DFT results

HSE06 gives Pb on Al's site in Al2SbAs (P-4m2) (an ordered alloy) a nearest-neighbour distance dNN of Pb (neighbour: As), charge +1 of 2.70 Å, a Pb dopant offset from the lattice site at q = +1 of 0.04 Å, a nearest-neighbour distance dNN of Pb (neighbour: As), charge 0 of 2.79 Å and a Pb dopant offset from the lattice site at q = 0 of 0.14 Å.